Calculations on Mg2HgSe3 (space group Cmc2_1, orthorhombic) with HSEsol yield a calculated minimum vertical gap between the valence and conduction bands of 2.28 eV, a calculated band gap including spin-orbit coupling of 2.16 eV, a ρ of 5.05 g/cm³ and an energy relative to the most stable decomposition products of 25 meV per atom.

With r²SCAN, we obtain for Mn2FeAl3 (space group P4/mmm, tetragonal) a mean atomic volume of 13 Å³/atom.

Calculations on HfSnO4 (space group Cmmm, orthorhombic) with r²SCAN yield a mean atomic volume of 12 Å³/atom.

Calculations on CuBeGaSe3 (space group I-42d, tetragonal) with r²SCAN yield a bulk elastic modulus of 74 GPa.